Calculated properties

Crystal	Space group	Theory	Result
Ba2In4GaGe3	P-4m2, #115	DFT (r2SCAN)	electric field gradient Vzz at Ba -0.75 ×10²¹ V/m²; EFG asymmetry parameter η at the Ba site 0.94; abs(CQ) for Ba 4.25 MHz; highest NQR transition frequency for Ba 2.42 MHz; electric field gradient Vzz at Ga -6.43 ×10²¹ V/m²; EFG asymmetry parameter η at the Ga site 0.00
ZnTeO4	P2/c	DFT (r2SCAN)	electric field gradient Vzz at Zn -5.22 ×10²¹ V/m²; EFG asymmetry parameter η at the Zn site 0.32; abs(CQ) for Zn 15.4 MHz; highest NQR transition frequency for Zn 4.53 MHz; electric field gradient Vzz at Te -9.02 ×10²¹ V/m²; EFG asymmetry parameter η at the Te site 0.80
SnNb3S6	P6322, #182	DFT (r2SCAN)	electric field gradient Vzz at Sn -1.74 ×10²¹ V/m²; EFG asymmetry parameter η at the Sn site 0.00; electric field gradient Vzz at S 3.08 ×10²¹ V/m²; EFG asymmetry parameter η at the S site 0.40; abs(CQ) for S 5.17 MHz; highest NQR transition frequency for S 2.66 MHz
La2Rh4Bi3	Cmce, #64	DFT (r2SCAN)	electric field gradient Vzz at La 8.34 ×10²¹ V/m²; EFG asymmetry parameter η at the La site 0.51; abs(CQ) for La 41.6 MHz; highest NQR transition frequency for La 8.67 MHz
RaCuP2O7	P-1, #2	r2SCAN+U	electric field gradient Vzz at Ra -18.5 ×10²¹ V/m²; EFG asymmetry parameter η at the Ra site 0.26; electric field gradient Vzz at Cu -18.3 ×10²¹ V/m²; EFG asymmetry parameter η at the Cu site 0.06; abs(CQ) for Cu 97.4 MHz; highest NQR transition frequency for Cu 48.7 MHz
Cs4KCuO2S	P4/mmm	r2SCAN+rVV10	electric field gradient Vzz at O 6.04 ×10²¹ V/m²; EFG asymmetry parameter η at the O site 0.00; abs(CQ) for O 3.74 MHz; highest NQR transition frequency for O 1.12 MHz; electric field gradient Vzz at S -1.77 ×10²¹ V/m²; EFG asymmetry parameter η at the S site 0.00
Y3Ni4Ga4	I-43m, #217	DFT (r2SCAN)	electric field gradient Vzz at Y -12.4 ×10²¹ V/m²; EFG asymmetry parameter η at the Y site 0.00; electric field gradient Vzz at Ni -1.04 ×10²¹ V/m²; EFG asymmetry parameter η at the Ni site 0.00; abs(CQ) for Ni 4.08 MHz; highest NQR transition frequency for Ni 2.04 MHz
KTl2Zn2F7	I4/mmm, #139	DFT (r2SCAN)	electric field gradient Vzz at Zn -1.73 ×10²¹ V/m²; EFG asymmetry parameter η at the Zn site 0.00; abs(CQ) for Zn 5.09 MHz; highest NQR transition frequency for Zn 1.53 MHz
TiCuGeAs	P4/nmm	DFT (r2SCAN)	electric field gradient Vzz at Ti -0.12 ×10²¹ V/m²; EFG asymmetry parameter η at the Ti site 0.00; abs(CQ) for Ti 0.719 MHz; highest NQR transition frequency for Ti 0.154 MHz; electric field gradient Vzz at Cu 1.99 ×10²¹ V/m²; EFG asymmetry parameter η at the Cu site 0.00
LiThAsO	P4/nmm	DFT (r2SCAN)	electric field gradient Vzz at Li -0.047 ×10²¹ V/m²; EFG asymmetry parameter η at the Li site 0.00; abs(CQ) for Li 0.045 MHz; highest NQR transition frequency for Li 0.023 MHz; electric field gradient Vzz at Th 23.0 ×10²¹ V/m²; EFG asymmetry parameter η at the Th site 0.00
YAg6Al6	Immm, #71	DFT (r2SCAN)	electric field gradient Vzz at Y -2.55 ×10²¹ V/m²; EFG asymmetry parameter η at the Y site 0.63
Sr3ZnSn2	Pnma, #62	DFT (r2SCAN)	electric field gradient Vzz at Zn 8.46 ×10²¹ V/m²; EFG asymmetry parameter η at the Zn site 0.07; abs(CQ) for Zn 25.0 MHz; highest NQR transition frequency for Zn 7.48 MHz
TaI2Br3	Pmmn, #59	r2SCAN+rVV10	electric field gradient Vzz at Ta -24.2 ×10²¹ V/m²; EFG asymmetry parameter η at the Ta site 0.32; abs(CQ) for Ta 1851 MHz; highest NQR transition frequency for Ta 392 MHz; electric field gradient Vzz at I 38.2 ×10²¹ V/m²; EFG asymmetry parameter η at the I site 0.70
BaMgCr2O8	P-3m1, #164	DFT (r2SCAN)	electric field gradient Vzz at Ba -16.2 ×10²¹ V/m²; EFG asymmetry parameter η at the Ba site 0.00; abs(CQ) for Ba 92.3 MHz; highest NQR transition frequency for Ba 46.2 MHz; electric field gradient Vzz at Mg -0.55 ×10²¹ V/m²; EFG asymmetry parameter η at the Mg site 0.00
Ba6NiAu2	Pnnm	DFT (r2SCAN)	electric field gradient Vzz at Ni -0.50 ×10²¹ V/m²; EFG asymmetry parameter η at the Ni site 0.24; abs(CQ) for Ni 1.95 MHz; highest NQR transition frequency for Ni 0.982 MHz
Co5Al	Cmmm, #65	DFT (r2SCAN)	electric field gradient Vzz at Al -0.25 ×10²¹ V/m²; EFG asymmetry parameter η at the Al site 0.59; abs(CQ) for Al 0.885 MHz; highest NQR transition frequency for Al 0.251 MHz
BaBi2F8	C2/m, #12	DFT (r2SCAN)	electric field gradient Vzz at Ba 5.58 ×10²¹ V/m²; EFG asymmetry parameter η at the Ba site 0.08; abs(CQ) for Ba 31.8 MHz; highest NQR transition frequency for Ba 15.9 MHz; electric field gradient Vzz at Bi 6.76 ×10²¹ V/m²; EFG asymmetry parameter η at the Bi site 0.15
MoF5	C2/c	r2SCAN+U+rVV10	electric field gradient Vzz at Mo -20.4 ×10²¹ V/m²; EFG asymmetry parameter η at the Mo site 0.64; abs(CQ) for Mo 10.8 MHz; highest NQR transition frequency for Mo 3.04 MHz
CuMnSbO6	P42nm	r2SCAN+U	electric field gradient Vzz at Cu 0.56 ×10²¹ V/m²; EFG asymmetry parameter η at the Cu site 0.47; abs(CQ) for Cu 2.97 MHz; highest NQR transition frequency for Cu 1.54 MHz; electric field gradient Vzz at Mn 1.09 ×10²¹ V/m²; EFG asymmetry parameter η at the Mn site 0.73
C18H18ClN3O4	P1, #1	r2SCAN+rVV10	electric field gradient Vzz at Cl 35.1 ×10²¹ V/m²; EFG asymmetry parameter η at the Cl site 0.12; abs(CQ) for Cl 69.3 MHz; highest NQR transition frequency for Cl 34.7 MHz
La4Ni3FeO12	P-1	r2SCAN+U	electric field gradient Vzz at Fe 0.60 ×10²¹ V/m²; EFG asymmetry parameter η at the Fe site 0.36
Ca2(PO4)Cl	Pbcm, #57	DFT (r2SCAN)	electric field gradient Vzz at P 0.78 ×10²¹ V/m²; EFG asymmetry parameter η at the P site 0.40; electric field gradient Vzz at Cl -4.32 ×10²¹ V/m²; EFG asymmetry parameter η at the Cl site 0.24; abs(CQ) for Cl 8.54 MHz; highest NQR transition frequency for Cl 4.31 MHz
C10H8MnN14	P-1, #2	r2SCAN+rVV10	electric field gradient Vzz at Mn -1.69 ×10²¹ V/m²; EFG asymmetry parameter η at the Mn site 0.87; abs(CQ) for Mn 13.5 MHz; highest NQR transition frequency for Mn 3.64 MHz
C2H6NaO3PSe	P21/c, #14	r2SCAN+rVV10	electric field gradient Vzz at Na -1.38 ×10²¹ V/m²; EFG asymmetry parameter η at the Na site 0.06; abs(CQ) for Na 3.47 MHz; highest NQR transition frequency for Na 1.74 MHz; electric field gradient Vzz at P -5.45 ×10²¹ V/m²; EFG asymmetry parameter η at the P site 0.79
Sr2FeReO6	C2/m	r2SCAN+U	electric field gradient Vzz at Sr -3.96 ×10²¹ V/m²; EFG asymmetry parameter η at the Sr site 0.45; abs(CQ) for Sr 29.2 MHz; highest NQR transition frequency for Sr 4.78 MHz; electric field gradient Vzz at Fe 13.5 ×10²¹ V/m²; EFG asymmetry parameter η at the Fe site 0.07
PbBeF4	Pnma, #62	r2SCAN+rVV10	electric field gradient Vzz at Pb -15.6 ×10²¹ V/m²; EFG asymmetry parameter η at the Pb site 0.58; electric field gradient Vzz at Be 0.07 ×10²¹ V/m²; EFG asymmetry parameter η at the Be site 0.40; abs(CQ) for Be 0.089 MHz; highest NQR transition frequency for Be 0.046 MHz
CuAu5Bi4	I4, #79	DFT (r2SCAN)	electric field gradient Vzz at Cu -2.41 ×10²¹ V/m²; EFG asymmetry parameter η at the Cu site 0.00; abs(CQ) for Cu 12.8 MHz; highest NQR transition frequency for Cu 6.42 MHz; electric field gradient Vzz at Bi -8.47 ×10²¹ V/m²; EFG asymmetry parameter η at the Bi site 0.77
Na2LuF6	P1, #1	DFT (r2SCAN)	electric field gradient Vzz at Lu -9.56 ×10²¹ V/m²; EFG asymmetry parameter η at the Lu site 0.79; abs(CQ) for Lu 807 MHz; highest NQR transition frequency for Lu 161 MHz
ScAl2Si	I4/mmm, #139	DFT (r2SCAN)	electric field gradient Vzz at Sc -0.78 ×10²¹ V/m²; EFG asymmetry parameter η at the Sc site 0.00; abs(CQ) for Sc 4.17 MHz; highest NQR transition frequency for Sc 0.894 MHz; electric field gradient Vzz at Al 0.11 ×10²¹ V/m²; EFG asymmetry parameter η at the Al site 0.00
Mg5Pd2ZnIn2	P4/mbm	DFT (r2SCAN)	electric field gradient Vzz at Pd 3.12 ×10²¹ V/m²; EFG asymmetry parameter η at the Pd site 0.45; abs(CQ) for Pd 49.8 MHz; highest NQR transition frequency for Pd 14.4 MHz; electric field gradient Vzz at Zn -4.50 ×10²¹ V/m²; EFG asymmetry parameter η at the Zn site 0.00
Fe14CoGe	Cmmm, #65	DFT (r2SCAN)	electric field gradient Vzz at Co 6.28 ×10²¹ V/m²; EFG asymmetry parameter η at the Co site 0.16; abs(CQ) for Co 63.8 MHz; highest NQR transition frequency for Co 13.6 MHz; electric field gradient Vzz at Ge -2.00 ×10²¹ V/m²; EFG asymmetry parameter η at the Ge site 0.83
Na2TiV2O6	C2/m, #12	r2SCAN+U	electric field gradient Vzz at Na -1.10 ×10²¹ V/m²; EFG asymmetry parameter η at the Na site 0.04; abs(CQ) for Na 2.76 MHz; highest NQR transition frequency for Na 1.38 MHz; electric field gradient Vzz at Ti 2.16 ×10²¹ V/m²; EFG asymmetry parameter η at the Ti site 0.41